First-principles data

Ba3SrLa4N4Se4 (P1) | DFT (r2SCAN) | mean nearest-neighbor distance d_NN(Sr): 2.677 Å